Simulation summary

TaSi2/AlGaAs2(110); r²SCAN; interfacial energy 1.48 J m-2
Mo3Si/GaAs(100); r²SCAN; interfacial energy 1.29 J m-2
VGe2/SiGe(110); r²SCAN; interfacial energy 0.946 J m-2
NbB2 on GaAs(110); r²SCAN; interfacial energy 1.20 J m-2
LaSi on AlGaAs2(110); r²SCAN; interfacial energy -0.642 J m-2
α-FeSi2/GaAs(100); r²SCAN; interfacial energy 2.04 J m-2
NiGe/Ge(100); r²SCAN; interfacial energy 1.13 J m-2
HfSi on BAs(001); r²SCAN; interfacial energy 0.854 J m-2